When the Be–As pair (neutral atoms, isolated) (lowest-energy state found, classical scattering from the repulsive branch, Be incident on As at rest, as a function of laboratory energy) is calculated with scalar-relativistic r2SCAN (remark: not checked against measurements), the nuclear stopping cross section (at 112 eV) is 42.4 eV Å², the nuclear stopping cross section (at 336 eV) is 66.2 eV Å², the nuclear stopping cross section (at 1120 eV) is 94.5 eV Å² and the nuclear stopping cross section (at 3361 eV) is 109 eV Å².

When an isolated pair of neutral N and Nb atoms (lowest electronic state found, classical scattering by the repulsive part of the potential, N striking Nb at rest, by laboratory energy) is calculated with scalar-relativistic r2SCAN (remark: not checked against measurements), the nuclear stopping cross section (at 115 eV) is 64.4 eV Å², the nuclear stopping cross section (at 345 eV) is 120 eV Å², the nuclear stopping cross section (at 1151 eV) is 193 eV Å² and the nuclear stopping cross section (at 3452 eV) is 256 eV Å².

We ran scalar-relativistic r2SCAN on the Se–Br pair (neutral atoms, isolated) (lowest-energy state found, classical scattering from the repulsive branch, Br incident on Se at rest, as a function of laboratory energy) (remark: not checked against measurements) and found that its nuclear stopping cross section (at 201 eV) is 438 eV Å², its nuclear stopping cross section (at 604 eV) is 799 eV Å², its nuclear stopping cross section (at 2012 eV) is 1440 eV Å² and its nuclear stopping cross section (at 6035 eV) is 2260 eV Å².

When the Rh–Xe pair (neutral atoms, isolated) (lowest-energy state found, classical scattering from the repulsive branch, Xe incident on Rh at rest, as a function of laboratory energy) is calculated with scalar-relativistic r2SCAN (remark: not checked against measurements), the nuclear stopping cross section (at 228 eV) is 605 eV Å², the nuclear stopping cross section (at 683 eV) is 1190 eV Å², the nuclear stopping cross section (at 2276 eV) is 2240 eV Å² and the nuclear stopping cross section (at 6828 eV) is 3640 eV Å².

We ran scalar-relativistic r2SCAN on the Y–Bi pair (neutral atoms, isolated) (lowest-energy state found, classical scattering from the repulsive branch, Bi incident on Y at rest, as a function of laboratory energy) (remark: not checked against measurements) and found that its nuclear stopping cross section (at 335 eV) is 837 eV Å², its nuclear stopping cross section (at 1005 eV) is 1570 eV Å², its nuclear stopping cross section (at 3351 eV) is 2930 eV Å² and its nuclear stopping cross section (at 10052 eV) is 4820 eV Å².

We ran scalar-relativistic r2SCAN on an isolated pair of neutral Cl and Fe atoms (lowest electronic state found, classical scattering by the repulsive part of the potential, Fe striking Cl at rest, by laboratory energy) (remark: not checked against measurements) and found that its nuclear stopping cross section (at 258 eV) is 364 eV Å², its nuclear stopping cross section (at 773 eV) is 656 eV Å², its nuclear stopping cross section (at 2575 eV) is 1130 eV Å² and its nuclear stopping cross section (at 7726 eV) is 1590 eV Å².

We ran scalar-relativistic r2SCAN on the C–Sc pair (neutral atoms, isolated) (lowest-energy state found, classical scattering from the repulsive branch, Sc incident on C at rest, as a function of laboratory energy) (remark: not checked against measurements) and found that its nuclear stopping cross section (at 474 eV) is 302 eV Å², its nuclear stopping cross section (at 1423 eV) is 523 eV Å², its nuclear stopping cross section (at 4743 eV) is 739 eV Å² and its nuclear stopping cross section (at 14229 eV) is 871 eV Å².

We ran scalar-relativistic r2SCAN on the N–Bi pair (neutral atoms, isolated) (lowest-energy state found, classical scattering from the repulsive branch, Bi incident on N at rest, as a function of laboratory energy) (remark: not checked against measurements) and found that its nuclear stopping cross section (at 1592 eV) is 623 eV Å², its nuclear stopping cross section (at 4776 eV) is 1100 eV Å², its nuclear stopping cross section (at 15920 eV) is 1840 eV Å² and its nuclear stopping cross section (at 47759 eV) is 2590 eV Å².

When the Ca–Ba pair (neutral atoms, isolated) (lowest-energy state found, classical scattering from the repulsive branch, Ca incident on Ba at rest, as a function of laboratory energy) is calculated with scalar-relativistic r2SCAN (remark: not checked against measurements; the basis may hold a barely bound electron too tightly), the nuclear stopping cross section (at 1292 eV) is 667 eV Å² and the nuclear stopping cross section (at 3876 eV) is 1000 eV Å².

When the V–Y pair (neutral atoms, isolated) (lowest-energy state found, classical scattering from the repulsive branch, Y incident on V at rest, as a function of laboratory energy) is calculated with scalar-relativistic r2SCAN (remark: not checked against measurements), the nuclear stopping cross section (at 275 eV) is 492 eV Å², the nuclear stopping cross section (at 824 eV) is 926 eV Å², the nuclear stopping cross section (at 2745 eV) is 1670 eV Å² and the nuclear stopping cross section (at 8236 eV) is 2480 eV Å².

When the Mg–Sb pair (neutral atoms, isolated) (lowest-energy state found, classical scattering from the repulsive branch, Sb incident on Mg at rest, as a function of laboratory energy) is calculated with scalar-relativistic r2SCAN (remark: not checked against measurements), the nuclear stopping cross section (at 601 eV) is 633 eV Å², the nuclear stopping cross section (at 1803 eV) is 1140 eV Å² and the nuclear stopping cross section (at 6010 eV) is 1900 eV Å².

We ran scalar-relativistic r2SCAN on the N–Tl pair (neutral atoms, isolated) (lowest-energy state found, classical scattering from the repulsive branch, Tl incident on N at rest, as a function of laboratory energy) (remark: not checked against measurements) and found that its nuclear stopping cross section (at 1559 eV) is 572 eV Å², its nuclear stopping cross section (at 4677 eV) is 1030 eV Å², its nuclear stopping cross section (at 15591 eV) is 1760 eV Å² and its nuclear stopping cross section (at 46774 eV) is 2510 eV Å².

We ran scalar-relativistic r2SCAN on the Ne–Pb pair (neutral atoms, isolated) (lowest-energy state found, classical scattering from the repulsive branch, Pb incident on Ne at rest, as a function of laboratory energy) (remark: not checked against measurements) and found that its nuclear stopping cross section (at 1127 eV) is 690 eV Å², its nuclear stopping cross section (at 3380 eV) is 1250 eV Å², its nuclear stopping cross section (at 11268 eV) is 2120 eV Å² and its nuclear stopping cross section (at 33803 eV) is 3130 eV Å².

When the V–Tc pair (neutral atoms, isolated) (lowest-energy state found, classical scattering from the repulsive branch, V incident on Tc at rest, as a function of laboratory energy) is calculated with scalar-relativistic r2SCAN (remark: not checked against measurements), the nuclear stopping cross section (at 152 eV) is 239 eV Å², the nuclear stopping cross section (at 456 eV) is 476 eV Å², the nuclear stopping cross section (at 1520 eV) is 916 eV Å² and the nuclear stopping cross section (at 4561 eV) is 1410 eV Å².

When the Ti–Lu pair (neutral atoms, isolated) (lowest-energy state found, classical scattering from the repulsive branch, Ti incident on Lu at rest, as a function of laboratory energy) is calculated with scalar-relativistic r2SCAN (remark: not checked against measurements), the nuclear stopping cross section (at 127 eV) is 171 eV Å², the nuclear stopping cross section (at 382 eV) is 328 eV Å², the nuclear stopping cross section (at 1274 eV) is 618 eV Å² and the nuclear stopping cross section (at 3821 eV) is 991 eV Å².

When the Be–Sc pair (neutral atoms, isolated) (lowest-energy state found, classical scattering from the repulsive branch, Sc incident on Be at rest, as a function of laboratory energy) is calculated with scalar-relativistic r2SCAN (remark: not checked against measurements), the nuclear stopping cross section (at 599 eV) is 309 eV Å², the nuclear stopping cross section (at 1797 eV) is 457 eV Å², the nuclear stopping cross section (at 5988 eV) is 594 eV Å² and the nuclear stopping cross section (at 17965 eV) is 657 eV Å².

We ran scalar-relativistic r2SCAN on the K–Ti pair (neutral atoms, isolated) (lowest-energy state found, classical scattering from the repulsive branch, K incident on Ti at rest, as a function of laboratory energy) (remark: not checked against measurements) and found that its nuclear stopping cross section (at 182 eV) is 311 eV Å², its nuclear stopping cross section (at 545 eV) is 527 eV Å², its nuclear stopping cross section (at 1817 eV) is 860 eV Å² and its nuclear stopping cross section (at 5450 eV) is 1170 eV Å².

We ran scalar-relativistic r2SCAN on the Mg–Te pair (neutral atoms, isolated) (lowest-energy state found, classical scattering from the repulsive branch, Mg incident on Te at rest, as a function of laboratory energy) (remark: not checked against measurements; the basis may hold a barely bound electron too tightly) and found that its nuclear stopping cross section (at 3571 eV) is 523 eV Å².

We ran scalar-relativistic r2SCAN on the Na–Ga pair (neutral atoms, isolated) (lowest-energy state found, classical scattering from the repulsive branch, Na incident on Ga at rest, as a function of laboratory energy) (remark: not checked against measurements) and found that its nuclear stopping cross section (at 133 eV) is 139 eV Å², its nuclear stopping cross section (at 399 eV) is 249 eV Å², its nuclear stopping cross section (at 1330 eV) is 395 eV Å² and its nuclear stopping cross section (at 3989 eV) is 540 eV Å².

We ran scalar-relativistic r2SCAN on the Li–Mg pair (neutral atoms, isolated) (lowest-energy state found, classical scattering from the repulsive branch, Li incident on Mg at rest, as a function of laboratory energy) (remark: not checked against measurements) and found that its nuclear stopping cross section (at 129 eV) is 58.0 eV Å², its nuclear stopping cross section (at 386 eV) is 78.9 eV Å², its nuclear stopping cross section (at 1286 eV) is 81.8 eV Å² and its nuclear stopping cross section (at 3857 eV) is 74.2 eV Å².

We ran scalar-relativistic r2SCAN on the Nb–Lu pair (neutral atoms, isolated) (lowest-energy state found, classical scattering from the repulsive branch, Lu incident on Nb at rest, as a function of laboratory energy) (remark: not checked against measurements) and found that its nuclear stopping cross section (at 288 eV) is 622 eV Å², its nuclear stopping cross section (at 865 eV) is 1230 eV Å², its nuclear stopping cross section (at 2883 eV) is 2400 eV Å² and its nuclear stopping cross section (at 8650 eV) is 4040 eV Å².

When the Ne–Sn pair (neutral atoms, isolated) (lowest-energy state found, classical scattering from the repulsive branch, Sn incident on Ne at rest, as a function of laboratory energy) is calculated with scalar-relativistic r2SCAN (remark: not checked against measurements), the nuclear stopping cross section (at 688 eV) is 590 eV Å², the nuclear stopping cross section (at 2065 eV) is 1060 eV Å², the nuclear stopping cross section (at 6883 eV) is 1720 eV Å² and the nuclear stopping cross section (at 20648 eV) is 2420 eV Å².

We ran scalar-relativistic r2SCAN on an isolated pair of neutral Al and Bi atoms (lowest electronic state found, classical scattering by the repulsive part of the potential, Al striking Bi at rest, by laboratory energy) (remark: not checked against measurements) and found that its nuclear stopping cross section (at 113 eV) is 96.7 eV Å², its nuclear stopping cross section (at 339 eV) is 178 eV Å², its nuclear stopping cross section (at 1129 eV) is 312 eV Å² and its nuclear stopping cross section (at 3387 eV) is 464 eV Å².

When the Hf–Ta pair (neutral atoms, isolated) (lowest-energy state found, classical scattering from the repulsive branch, Hf incident on Ta at rest, as a function of laboratory energy) is calculated with scalar-relativistic r2SCAN (remark: not checked against measurements), the nuclear stopping cross section (at 199 eV) is 495 eV Å², the nuclear stopping cross section (at 596 eV) is 1010 eV Å², the nuclear stopping cross section (at 1986 eV) is 2060 eV Å² and the nuclear stopping cross section (at 5959 eV) is 3690 eV Å².